First-principles data

Task: estimate the DFT-r2SCAN result for LaRh2Si2 in I4/mmm.
Answer: phonon-limited resistivity at 300 K 24.1 μΩ cm

Task: estimate the DFT-r2SCAN result for CaAg2 in Imma.
Answer: phonon-limited resistivity at 300 K 7.7 μΩ cm

Q: What does DFT-PBEsol give for KIr2As2 in I4/mmm?
A: The phonon-limited resistivity at 300 K is 32.0 μΩ cm.

Q: What does DFT-PBEsol give for NaZnSb in P4/nmm?
A: The phonon-limited resistivity at 300 K is 338.8 μΩ cm.